HISS run on a Si dangling bond (backed by three N) with added Cl near the interface of SiO2 on Si3N4 (model 2), 2.3 Å into the amorphous Si3N4 from interface 1 (remark: one site in one model; the site was built around H, so may be tight; a lower structure may be missing; not checked against measurements) finished: DFT reaction energy of passivation against Cl2 molecules, EF at mid-gap in amorphous Si3N4 (negative values exothermic) = -3.10 eV, E_reaction (passivation by HCl, −1/2 H2) at EF = E_midgap of a-Si3N4, negative for exothermic = -2.08 eV
optB88-vdW//rev-vdW-DF2 run on SiH3Cl* → SiH2Cl* + H* step on PtSi(011) with Si termination, axes b < a < c, and 5.1 F per nm² preadsorbed, slab cell with a surface area of 1.58 nm² (remark: not checked against measurements; the surface itself rearranges; the layer rearranges into a higher form than its reference, and a lower one may exist; the products may have a lower form, or attract) finished: surface reaction energy ΔE, each adsorbate in its own cell = 0.73 eV
rev-vdW-DF2 run on (001) face of bare monoclinic ZrO2, ordered monolayer of the thiol C4H10S (R-SH → RS* + H*, R = butyl, H* on a surface anion), areal density 3.73 nm⁻², 1-molecule supercell finished: number of gauche torsions along the tails, Ng = 0 per cell, mean count of surface attachment bonds = 2 per molecule, mean d(S_mol–Zr_surf) = 2.72 Å
LC-ωPBE-D3(BJ)/SMD//B3LYP-D4 run on Si–Si bond oxidation in SiH(SiH3)2-SiH3 (Si cluster model) by aqueous HO2⁻, 1 extra explicit H2O, etchant concentration 1 mol/L, multi-step oxidative route (remark: this method missed its lab check; with so few waters the barrier may be far off) finished: Gibbs free energy barrier at 25 °C (largest rise from the reactants or any preceding minimum) = 52.2 kJ mol⁻¹, log10 k (Eyring, per bond, k in s⁻¹, 25 °C, 1 M etchant) = 3.6
HSE06 run on tetragonal germania, N_{O}-N_{O} pair, charge +1, spin 1/2, about C1 symmetry, nucleus: Ge with 5 O at 1.87 to 1.89 Å and 1 N at 2.08 Å, 3.11 Å from the atom with the most spin (remark: this charge is never the stable one; the isotropic part lacks core polarization) finished: isotropic ⁷³Ge hyperfine constant = -22.3 MHz, anisotropic ⁷³Ge hyperfine coupling constant b (A∥ = a + 2b) = -1.87 MHz
HSE06-D3(BJ) on r²SCAN+rVV10 geometries run on single-layer HfSe2 capped with an oppositely oriented MgBr2 monolayer in the AbC AcB arrangement, site order bottom to top, uppercase = anion, coherently strained layers (remark: not checked against measurements) finished: potential step (top vacuum minus bottom vacuum) = 86.0 mV
DD-PBE0 on HSE06 geometries run on ZnO (zinc oxide), S_{O}-S_{O} pair, charge +1, spin 1/2, about Cs symmetry, nucleus: O with 4 Zn at 1.93 to 1.99 Å, 3.36 Å from the atom with the most spin, mean of 4 alike (remark: this charge is never the stable one) finished: isotropic hyperfine parameter a for ¹⁷O = -0.95 MHz, ¹⁷O anisotropic HFCC A_aniso (A∥ = A_iso + 2A_aniso) = -2.10 MHz, nuclear quadrupole coupling constant of ¹⁷O = -0.65 MHz, atomic spin population (Voronoi partitioning) = 0.011 electrons
HSE06-D3(BJ)//r²SCAN+rVV10 run on OH-terminated α-cristobalite SiO2(101) with 4.9 OH nm⁻² as single silanols, reaction O-Ge(OEt)3* + Se(SiMe3)2 → O-Ge(OEt)2(Se(SiMe3))* + SiMe3(OEt) (ligand swap with a co-reactant; following O-H* + Ge(OEt)4 → O-Ge(OEt)3* + EtOH; the grafted Ge is bonded to one O of the surface), A_cell = 1.63 nm² (remark: not checked against measurements) finished: ΔE_ads of the pre-reaction complex (negative when bound) = -0.86 eV, E_rxn (non-interacting reactants to non-interacting products) = -0.63 eV, energy of reaction ΔEr at the most favourable site studied (reactants and products both separated) = -0.88 eV, reaction energy from isolated reactants to adsorbed products (before desorption) = -1.11 eV, volatile by-product desorption energy = 0.48 eV
RPBE on rescaled r²SCAN geometries run on RuSi (ruthenium monosilicide) (Pm-3m), He at a vacancy trap on the Ru sublattice, He with 8 Si and 6 Ru neighbors, including vacancy formation, chemical potentials from gaseous He and pure Ru (remark: not checked against measurements) finished: heat of solution without zero-point correction = 3.71 eV, ΔE_sol (with r2SCAN ZPE correction) = 3.83 eV
r2SCAN run on amorphous In-Zn oxide (In:Zn = 2:1), O atom (bonded to 3 In and 1 Zn; 2.97 Å from the defect) at two interstitial H from a split H2 (charge 0; as one H on metal and a hydroxyl; the metals nearest to either H are Zn at 1.7 Å, In at 2.1 Å, In at 2.6 Å, In at 2.8 Å and In at 2.9 Å) (remark: such values missed their lab check; a learned potential made the glass) finished: nuclear quadrupole coupling constant C_Q of ¹⁷O = 3.18 MHz, ηQ = 0.42
r²SCAN+rVV10 run on free-standing Hf0.5Zr0.5O2 slab (parent phase: antipolar orthorhombic Pbca, orientation: (210), cation layers: 8), cations ordered in alternating Hf and Zr planes, 3 H2O added to each face of the 73 Å² surface cell, Miller indices for a 10.0 × 5.2 × 5.1 Å cell (remark: not checked against measurements; sensitive to the arrangement of H) finished: cation sublattice layer spacing L7–L8 (L1 at the face with the higher vacuum level E_vac) = 1.515 Å
RPBE on r²SCAN geometries run on NbC (Fm-3m), V on Nb's site (remark: not checked against measurements; the ideal crystal is unstable in this method) finished: heat of solution of vanadium (references: bulk V and bulk Nb) = 0.59 eV